r2SCAN meta-GGA predicts that Li₆NiZn₂Si₃ [I4̄m2] has a calculated band gap of 0.00 eV.
DD-r2SCANH with spin-orbit coupling gives LiYS₂ [I4₁/amd] a calculated band gap of 3.49 eV.